Computed values

[DD-PBE0 on HSE06 geometries] 4H-silicon carbide, fluorine–silicon defect pair (F_{C}–Si_{C}), 4H polytype, charge 0, spin 1/2, on the quasi-cubic site of C and the quasi-cubic site of C, about C1 symmetry, nucleus: Si with 4 Si at 2.17 to 2.21 Å, part of the defect, 3.51 Å from the atom with the most spin (remark: the isotropic part lacks core polarization): isotropic ²⁹Si hyperfine coupling a = -12.6 MHz, axial ²⁹Si hyperfine coupling b (A∥ = a + 2b) = -2.10 MHz
[HSE] silicon-I, sulfur–tin defect pair (S_{Si}–Sn_{Si}), charge +1, spin 1/2, about C3v symmetry, nucleus: Si with 4 Si at 2.36 Å, 5.85 Å from the atom with the most spin, mean of 3 alike (remark: probably depends on the cell's size; the isotropic part lacks core polarization): isotropic ²⁹Si hyperfine coupling a = -13.3 MHz, axial ²⁹Si hyperfine coupling b (A∥ = a + 2b) = -0.34 MHz